First-principles data

Calculations on orthorhombic W2Ta (Fmmm) (uniaxial [001] strain of -1.2%) with MACE-MPA-0 (machine-learned potential) yield a strain energy of 2.262 meV per atom and a stress along the uniaxial loading direction (positive for tension) of -3.607 GPa.

With PET-MAD-S 1.6 (machine-learned potential), we obtain for monoclinic ordered ZnGe0.5Si0.5N2 (Pc) (+2.4% axial strain along [001] at fixed cross-section) a strain energy of 6.540 meV per atom and a stress along the uniaxial loading direction (positive for tension) of 8.019 GPa.

Calculations on tetragonal Ni2FeMn (I-4m2) (uniaxial [100] strain of +1.5%) with PET-OMat-S (machine-learned potential) (remark: not the ground state) yield a strain energy of 1.074 meV per atom and a stress along the uniaxial loading direction (positive for tension) of 2.098 GPa.

With DFT (r2SCAN), we obtain for rhombohedral BAlSb2 (R3m) (+0.5% (0001) biaxial strain) a strain energy of 0.547 meV per atom and an average in-plane normal stress (+ tensile, − compressive) of 0.718 GPa.